We ran DFT (r2SCAN) on O-deficient site (V_O) with added H close to the a-Al2O3/a-InGaZnO4 interface (2.5 Å into the a-InGaZnO4 from interface 2) (remark: one site in one model; the passivant doesn't stay bonded at the defect; includes a wider rearrangement of the stack; its depth differs with its charge; not checked against measurements) and found that its binding energy relative to interstitial H 4.7 Å into amorphous InGaZnO4, bound positive, Fermi level at the amorphous InGaZnO4 conduction band edge is 0.30 eV.